DFT results

BaCuSF (space group P4/nmm) | r2SCAN | fraction of the positive contribution to thermal expansion canceled by modes with negative Grüneisen parameters at room temperature (r2SCAN) 0.00 % | minimum eigenvalue of the thermal expansion tensor at room temperature calculated with r2SCAN 11.6 ×10⁻⁶ K⁻¹ | maximum directional CTE α_max (r2SCAN, 300 K) 29.3 ×10⁻⁶ K⁻¹